Simulation summary

crystal  space group  case  method  calculated band gap [eV]
cubic KLaHfTiO6  F-43m  at 8 GPa  HSE03  3.69
Sn3SiO8  C2/m  on the lattice of Ge3SiO8  DFT-PBE  3.41
rhombohedral Ca2NI  R-3m  -1% uniaxial strain along [11-20]  HSE06@PBE  3.44
monoclinic AsTaBr8  P2/m  on the lattice of SbTaBr8  DFT (LDA)  0.53